Simulation summary

[RPBE on r2SCAN geometries] Ni₃Si (space group Pm3̄m, No. 221), vacancy-assisted cadmium migration, substitutional on the Ni site, paired with a Ni vacancy, chemical potentials limited by the elemental phases or spontaneous vacancy formation, competing compounds neglected (remark: the same calculation in r2SCAN missed its lab check; an upper bound; diffusion in real samples may be far faster): activation energy of diffusion with equilibrium vacancies, Ni-rich = 2.09 eV, activation energy of diffusion with equilibrium vacancies, Si-rich = 1.53 eV
[transition-state theory on PBEsol with r2SCAN+rVV10's prefactor] isolated Pb adatom on a 1T-PtSe₂ monolayer (remark: the same calculation in r2SCAN+rVV10 missed its lab check on barriers): jump rate per path along the easiest diffusion direction at 25 °C = 3e+09 s⁻¹, jump rate per path along the easiest diffusion direction at 100 °C = 9.8e+09 s⁻¹, jump rate per path along the easiest diffusion direction at 250 °C = 3.9e+10 s⁻¹
[DFT (r2SCAN)] (Mg, Sn)-codoped w-GaN with Mg on 16.7% and Sn on 16.7% of cation sites, fully relaxed, single Ga₃₂Mg₈Sn₈N₄₈ SQS (remark: not checked against measurements): piezoelectrically stiffened longitudinal sound velocity along the c axis = 7.50 km s⁻¹
[r2SCAN on r2SCAN+rVV10 geometries] TiN(111), with a full layer of NH in the places of the next N, intact adsorbed OH, coverage 1.08 per nm² (remark: an idealized termination; a bond of the surface opens): work function of the adsorbate-covered surface = 2.47 eV
[hybrid DFT (HSE06)] V_Si close to the interface between pseudomorphic Ge and Si(001), d = 3.4 Å into Si from interface 1, 4 bonded Si neighbours (remark: one site in one model): total spin moment in charge state 0 = 0.00 μ_B, shortest distance between Si atoms on opposite sides of the vacancy, charge state 0 = 2.94 Å
[DFT (PBEsol)] W (space group Im3̄m, No. 229), interstitial sulfur atom at a ⟨100⟩-type edge dislocation, ⟨100⟩(011) slip system, dislocation line along ⟨011⟩, one defect every 8.9 Å along the dislocation: shortest bond length of S at the dislocation core = 2.45 Å, Löwdin atomic charge of S at the dislocation core = 0.02 e, distance of the lowest-energy site from the dislocation core centre = 1.1 Å, Voronoi excess volume of its most favourable core site before segregation = 10.9 %
[binary-encounter-Bethe (BEB) theory on G0W0 levels//ωB97X-D3(BJ)] gaseous SiH2(NCMe), name: (acetonitrile)dihydridosilicon (remark: not checked against measurements): total ionization cross section at an incident electron energy of 8 eV = 0.289 Å², total ionization cross section at an incident electron energy of 10 eV = 1.18 Å², total ionization cross section at an incident electron energy of 12 eV = 2.16 Å², total ionization cross section at an incident electron energy of 15 eV = 3.61 Å², total ionization cross section at an incident electron energy of 20 eV = 6.07 Å², total ionization cross section at an incident electron energy of 30 eV = 9.40 Å²
[optB88-vdW//rev-vdW-DF2] surface reaction Si₃H₈* → SiH₃SiH₂SiH₂* + H* on silicon-terminated TaSi₂(101̄2) precovered with 3.9 N(CH₃)₂/nm², A = 1.53 nm² (remark: the same calculation in rev-vdW-DF2 missed its lab check on clean surfaces' barriers; the surface itself rearranges; the layer rearranges into a higher form than its reference, and a lower one may exist; any barrier to entering the layer is left out): saddle-point energy with respect to the gaseous reactant = 0.25 eV
[r2SCAN on HSE06 geometries] ZrHfO₄ (space group Pc, No. 7), vacancy–magnesium complex (VO–MgHf), polar orthorhombic phase, Hf and Zr in alternate (001) planes, charge +1, spin 1/2, on the O site with 2 Hf and 1 Zr at a mean 2.11 Å, about C1 symmetry, nucleus: O with 2 Zr at 2.03 to 2.29 Å and 1 Hf at 2.11 Å, 2.55 Å from the atom with the most spin (remark: this charge is never the stable one; in a test radical the isotropic part was over 25% off the all-electron value): ¹⁷O isotropic hyperfine coupling constant = -21.2 MHz, anisotropic ¹⁷O hyperfine coupling constant b (A∥ = a + 2b) = -20.0 MHz
[LAK ΔSCF on r2SCAN geometries] amorphous HfO2 between TaN(001) electrodes with 4.8 more O per nm², O atom (bonded to 1 Ta at 2.10 Å and 3 Hf at 2.12 to 2.34 Å; 2.6 Å from the defect's centre; 2.0 Å into the amorphous HfO2 from the electrode's outer plane) at an O vacancy (2.0 Å into the amorphous HfO2 from the electrode's outer plane) in a stack (remark: atoms' shifts narrowly missed their lab check; one small model of the interface; the stack has a lower, rebuilt form; includes a wider rearrangement of the stack; atoms move off their sites; the oxide's binding energies are probably too high): Fermi-level-referenced O 1s binding energy (calibrated with one measured line) = 531.09 eV
[PBEsol on HSE06 geometries] diamond cubic Si (space group Fd-3m), Au on Si's site next to Te on Si's site, charge 0, spin 1/2, about Cs symmetry, nucleus: Te with 3 Si at 2.56 to 2.57 Å and 1 Au at 2.75 Å, part of the defect, 2.75 Å from the atom with the most spin (remark: the isotropic part lacks core polarization; in a test radical the isotropic part was over 25% off the all-electron value): isotropic ¹²⁵Te hyperfine coupling a = 54.2 MHz, anisotropic ¹²⁵Te hyperfine constant b (A∥ = a + 2b) = 3.19 MHz
[rev-vdW-DF2] bare Ir(111), ordered monolayer of the sulfonic acid C8H18O3S (R-SO3H → RSO3* + ½ H2, R = octyl), 4.49 molecules per nm², 2 per cell (remark: this kind of calculation missed its lab check; such changes were mostly too negative): change in work function after coating (Δφ) = -1.98 eV
[r2SCAN+rVV10] ZnO(101̄0) (wurtzite), fluorinated, 11.9 F per square nanometre, surface Zn atom (bonded to 2 O and F, and to 2 Cl of the adsorbate; 1.5 Å below the adsorbate-free surface's top heavy atom) beside reacted ZrCl4 (split into Cl3F2Zr (with F2 from the slab, on O and Zn) and Cl (on Zn)), adsorbed at an areal density of 0.75/nm² (remark: the surface is metastable, as it has a lower form; other products may be lower): smallest bond length d(Zn–O) = 1.96 Å, longest Zn–O bond length = 2.07 Å, bond distance R(Zn–F) = 2.14 Å, min. Zn-Cl bond length (Cl in adsorbate) = 2.30 Å, maximum bond length r_max(Zn–Cl_ads) = 2.56 Å
[r2SCAN ΔSCF on r2SCAN+rVV10 geometries] clean AlN(101̄0), C atom (bonded to 2 F, and to N and Al of the surface) of intact adsorbed CF2, adsorbed at an areal density of 1.08/nm² (remark: not checked against measurements; at best metastable, as a reacted form is lower): XPS chemical shift of C 1s vs. C bonded to 2 F in CF₂(g) = -5.05 eV, initial-state contribution to the C 1s core-level shift relative to C bonded to 2 F in gas-phase CF₂ = -1.59 eV, C 1s final-state shift (screening part only) vs. C bonded to 2 F in CF₂(g) = -3.46 eV
[HSE06 ΔSCF on r2SCAN+rVV10 geometries] clean (1̄11) face of ZrO₂ in the monoclinic phase, N atom (bonded to H, N and C) of intact adsorbed benzotriazole, adsorbed at an areal density of 0.75/nm² (remark: not checked against measurements): core-level N 1s binding-energy shift (relative to N bonded to H, C and N in gaseous benzotriazole) = 0.64 eV
[rev-vdW-DF2] the reaction Si3H8* → SiH3SiH2* + SiH3* on Si-terminated tetragonal MoSi2(112) precovered with 4.0 N(CH3)2 per nm², 1.24 nm² cell (remark: not checked against measurements; an adsorbed state may be short-lived): surface reaction energy ΔE, each adsorbate in its own cell = -0.31 eV